Calculated properties

PBE+D3(BJ) predicts that a two-dimensional crystal of orthorhombic VOF (space group Pmmn) (2 ML) has a mean distance to the closest neighbouring atom of 1.968 angstrom and a vertical height h between the lowest and highest atoms of 10.07 angstrom.
DFT (PBE) predicts that orthorhombic PtPdSi₂(010) (space group Pmc2₁) (18.2 Å thick) has a mean distance to the closest neighbouring atom of 2.426 angstrom, a z_max − z_min of the slab's atomic positions of 17.01 angstrom and a shortest interatomic distance d_min of 2.384 angstrom.